Calculations on Pd5Ni4 (space group Immm, no. 71) (+1% uniaxial deformation along [100]) with r2SCAN meta-GGA yield a net magnetic moment μ of 0.59 μ_B/atom.
With r2SCAN meta-GGA, we obtain for Ti2FePt9 (space group P4/mmm, no. 123) (remark: not the ground state) a net magnetic moment μ of 0.43 μ_B/atom.
Calculations on Co3RuAg6Cu6 (space group Pm, no. 6) (+1% strain along the [100] axis, no transverse cell relaxation) with r2SCAN meta-GGA yield a net magnetic moment μ of 0.42 μ_B/atom.
Calculations on Ba2NiP2 (space group I4/mmm, no. 139) with GGA-PBEsol yield a net magnetic moment μ of 0.17 μ_B/atom.
With HSE06 hybrid DFT, we obtain for BaLaMn2S5 (space group P4/mmm, no. 123) (biaxial ε∥ = +1.5%, (001) plane) a net magnetic moment μ of 1.00 μ_B/atom.
With MGGAC, we obtain for FeNi9Zn2 (space group P4/mmm, no. 123) (under 5 GPa pressure) a net magnetic moment μ of 0.66 μ_B/atom.
Calculations on Fe4CoIn2 (space group R-3m, no. 166) (+0.75% uniaxial deformation along [0001]) with GGA-PBEsol yield a net magnetic moment μ of 1.44 μ_B/atom.
Calculations on Fe2Ni7 (space group P-31m, no. 162) with GGA-PBEsol yield a net magnetic moment μ of 1.06 μ_B/atom.
Calculations on NiAgPd2Au2 (space group P3m1, no. 156) (with the lattice vectors of NiAgPd2In2) with GGA-PBEsol yield a net magnetic moment μ of 0.08 μ_B/atom.
Calculations on Rb2MnFeC6N6 (space group Fm-3m, no. 225) (with the lattice vectors of Cs2MnFeC6N6) with mBEEF (remark: doubtful: a control may not isolate what it is meant to, or may not be quite as described) yield a net magnetic moment μ of 0.31 μ_B/atom.
With SCAN+rVV10, we obtain for Mn3FeGe2F12 (space group C2, no. 5) a net magnetic moment μ of 1.06 μ_B/atom.
With PBEsol+SOC, we obtain for Co3Pt2 (space group P-3m1) (-1.5% biaxial strain in the (0001) plane) a net magnetic moment μ of 1.07 μ_B/atom.
Calculations on Fe5Si (space group P-62m) with GGA-PBEsol yield a net magnetic moment μ of 0.73 μ_B/atom.
With GGA-PBEsol, we obtain for MnAl2 (space group P4/mmm, no. 123) a net magnetic moment μ of 0.40 μ_B/atom.
Calculations on HfTiVS6 (space group P3m1, no. 156) with vdW-DF-C09 yield a net magnetic moment μ of 0.11 μ_B/atom.
Calculations on CrCu3 (space group Pmmn) (-1% biaxial strain in the (001) plane) with GGA-PBEsol yield a net magnetic moment μ of 0.00 μ_B/atom.
Calculations on V5MnFe4 (space group P4/mmm, no. 123) (biaxial ε∥ = +3%, (001) plane) with WC yield a net magnetic moment μ of 0.28 μ_B/atom.
Calculations on EuCd2 (space group Imma, no. 74) with PBEsol+U yield a net magnetic moment μ of 2.39 μ_B/atom.
Calculations on TaNbRuCo3 (space group R3m) (+2.4% biaxial strain in the (11-20) plane) with SCAN+rVV10 yield a net magnetic moment μ of 0.81 μ_B/atom.
Calculations on Cr5Ir (space group P4/mmm, no. 123) (under 8 GPa pressure) with GGA-PBEsol (remark: doubtful) yield a net magnetic moment μ of 0.05 μ_B/atom.
With HSE06 hybrid DFT, we obtain for Co2NiCu (space group P21/m) (remark: doubtful: the run may have ended in a false, metastable or unconverged electronic or spin state) a net magnetic moment μ of 1.17 μ_B/atom.
With r2SCAN meta-GGA, we obtain for Mn2CuGa (space group P4/mmm, no. 123) a net magnetic moment μ of 1.87 μ_B/atom.
With GGA-PBEsol, we obtain for V2FeCu5 (space group P-4m2, no. 115) a net magnetic moment μ of 0.09 μ_B/atom.
With TM, we obtain for Hf2MoSnTe6S2 (space group P2/m, no. 10) a net magnetic moment μ of 0.18 μ_B/atom.
Calculations on iron telluride (space group Fm-3m, no. 225) with GGA-PBEsol (remark: not the ground state; doubtful) yield a net magnetic moment μ of 1.40 μ_B/atom.
Calculations on GdAgOS (space group P4/nmm, no. 129) with DD-r²SCANH yield a net magnetic moment μ of 1.75 μ_B/atom.
Calculations on Co3Si (space group Fm-3m, no. 225) (with the lattice vectors of Ru3Si) with WC yield a net magnetic moment μ of 1.11 μ_B/atom.
Calculations on TiMoFe2As4 (space group Pm, no. 6) with HSE06 hybrid DFT yield a net magnetic moment μ of 0.75 μ_B/atom.
Calculations on ZrMnGe (space group I4/mmm, no. 139) (+0.75% uniaxial deformation along [001]) with SCAN yield a net magnetic moment μ of 0.81 μ_B/atom.
Calculations on Pd3Co3Pt2Ni2 (space group P4mm, no. 99) (with the lattice vectors of Fe3Co3Pt2Ni2) with r2SCAN meta-GGA yield a net magnetic moment μ of 0.93 μ_B/atom.
With MVS, we obtain for HfVSn2S8 (space group P3m1, no. 156) (biaxial ε∥ = +1%, (0001) plane) a net magnetic moment μ of 0.08 μ_B/atom.
With rev-vdW-DF2, we obtain for TaVS2Se2 (space group R3m, no. 160) a net magnetic moment μ of 0.13 μ_B/atom.